Computed values

Crystal & Space group & Theory & Result \\
\hline
Ba$_{2}$LaFeO$_{5}$ & #14 & r2SCAN+U shifted to the HSE06 gap & n$_{b}$(589 nm) 1.98; refractive index at 589 nm in a direction 30° from the a axis 1.99; principal index of refraction at λ = 589 nm with vibration direction 59° from c 2.01 \\
NaMn$_{2}$AsO$_{6}$ & #146 & r2SCAN+U shifted to the HSE06 gap & real part of the refractive index at 589 nm with the electric field perpendicular to c 2.73; n$_{c}$(589 nm) 2.53 \\
Ba$_{2}$PtPuO$_{6}$ & #12 & r2SCAN shifted to the HSE06 gap & n$_{b}$(589 nm) 2.23; refractive index at 589 nm in a direction 12° from the a axis 2.32; principal index of refraction at λ = 589 nm with vibration direction 12° from c 2.86 \\
Na3US4 & Cmmm & r2SCAN shifted to the HSE06 gap & a-axis refractive index at 589 nm 2.14; n$_{b}$(589 nm) 2.47; n$_{c}$(589 nm) 2.36 \\
SrAl2Br8 & P2/c & r2SCAN+rVV10 shifted to the HSE06 gap & refractive index at 589 nm in a direction 8° from the a axis 1.80; refractive index at 589 nm nearly normal to the ab plane 1.82; n$_{b}$(589 nm) 1.82 \\
HgCd$_{2}$Te$_{3}$ & #9 & r2SCAN+rVV10 shifted to the HSE06 gap & refractive index at 589 nm in a direction 9° from the a axis 3.25; n$_{b}$(589 nm) 3.25; refractive index at 589 nm nearly normal to the ab plane 3.29 \\
Sr$_{3}$MgGe$_{2}$ & #72 & r2SCAN shifted to the HSE06 gap & a-axis refractive index at 589 nm 4.15; n$_{b}$(589 nm) 4.18; n$_{c}$(589 nm) 4.04 \\
KPrGeS$_{4}$ & #4 & r2SCAN+rVV10 shifted to the HSE06 gap & refractive index at 589 nm nearly normal to the ab plane 2.25; n$_{b}$(589 nm) 2.30; refractive index at 589 nm in a direction 7° from the a axis 2.35 \\
Cs$_{4}$OsO$_{4}$ & #87 & r2SCAN shifted to the HSE06 gap & real part of the refractive index at 589 nm with the electric field perpendicular to c 2.06; n$_{c}$(589 nm) 1.93 \\
Y$_{3}$NCl$_{6}$ & #2 & r2SCAN shifted to the HSE06 gap & principal index of refraction at λ = 589 nm with vibration direction 49° from c 1.94; principal index of refraction at λ = 589 nm with vibration direction 54° from c 1.97; refractive index n at 34° from [010] (λ = 589 nm) 1.97 \\
RbFeNbS3 & P21/m & r2SCAN shifted to the HSE06 gap & n$_{b}$(589 nm) 2.88; refractive index at 589 nm in a direction 20° from the a axis 2.79; principal index of refraction at λ = 589 nm with vibration direction 47° from c 2.96 \\
MgH$_{10}$As$_{4}$O$_{16}$ & #2 & r2SCAN+rVV10 shifted to the HSE06 gap & principal index of refraction at λ = 589 nm with vibration direction 42° from c 1.59; refractive index n at 28° from [010] (λ = 589 nm) 1.63; refractive index at 589 nm in a direction 34° from the a axis 1.66 \\
K$_{4}$TlBr$_{5}$ & #87 & r2SCAN shifted to the HSE06 gap + SOC & real part of the refractive index at 589 nm with the electric field perpendicular to c 1.78; n$_{c}$(589 nm) 1.83 \\
C$_{4}$H$_{12}$Cu$_{3}$Mo$_{2}$N$_{2}$O$_{10}$ & #2 & r2SCAN+U+rVV10 shifted to the HSE06 gap & refractive index at 589 nm in a direction 26° from the a axis 1.92; refractive index n at 20° from [010] (λ = 589 nm) 1.96; principal index of refraction at λ = 589 nm with vibration direction 16° from c 2.01 \\
Tl$_{2}$U$_{3}$O$_{8}$(TeO$_{3}$)$_{2}$ & #2 & r2SCAN shifted to the HSE06 gap + SOC & refractive index at 589 nm nearly normal to the ab plane 1.98; refractive index at 589 nm in a direction 41° from the a axis 2.05; refractive index n at 32° from [010] (λ = 589 nm) 2.09 \\
LiCo2O4 & P2/m & r2SCAN+U shifted to the HSE06 gap & refractive index at 589 nm nearly normal to the ab plane 2.33; n$_{b}$(589 nm) 2.90; refractive index at 589 nm in a direction 4° from the a axis 2.91 \\
BaAuTeF & #129 & r2SCAN+rVV10 shifted to the HSE06 gap & real part of the refractive index at 589 nm with the electric field perpendicular to c 3.26; n$_{c}$(589 nm) 2.83 \\
RbBiMo$_{2}$O$_{8}$ & #14 & r2SCAN shifted to the HSE06 gap & n$_{b}$(589 nm) 2.15; refractive index at 589 nm in a direction 13° from the a axis 2.21; principal index of refraction at λ = 589 nm with vibration direction 15° from c 2.23 \\
CaSeO4·2H2O & C2/c & r2SCAN+rVV10 shifted to the HSE06 gap & principal index of refraction at λ = 589 nm with vibration direction 40° from c 1.62; n$_{b}$(589 nm) 1.62; refractive index at 589 nm in a direction 13° from the a axis 1.64 \\
Li$_{6}$NIBr$_{2}$ & #12 & r2SCAN shifted to the HSE06 gap & principal index of refraction at λ = 589 nm with vibration direction 19° from c 1.87; n$_{b}$(589 nm) 1.91; refractive index at 589 nm in a direction 15° from the a axis 1.92 \\
C$_{7}$H$_{5}$N & #15 & r2SCAN+rVV10 shifted to the HSE06 gap & principal index of refraction at λ = 589 nm with vibration direction 15° from c 1.52; refractive index at 589 nm in a direction 14° from the a axis 1.87; n$_{b}$(589 nm) 2.27 \\
Li2Cu3SbO8 & R-3 & r2SCAN shifted to the HSE06 gap & real part of the refractive index at 589 nm with the electric field perpendicular to c 2.75; n$_{c}$(589 nm) 3.00 \\
Li4ZnSe3 & Cc & r2SCAN shifted to the HSE06 gap & 589 nm index of refraction with vibration direction approximately normal to (100) 2.25; n$_{b}$(589 nm) 2.27; principal index of refraction at λ = 589 nm with vibration direction 6° from c 2.27 \\
(C$_{6}$H$_{8}$N$_{4}$)Cl$_{2}$ & #12 & r2SCAN+rVV10 shifted to the HSE06 gap & principal index of refraction at λ = 589 nm with vibration direction 50° from c 1.54; refractive index at 589 nm in a direction 40° from the a axis 1.85; n$_{b}$(589 nm) 2.16 \\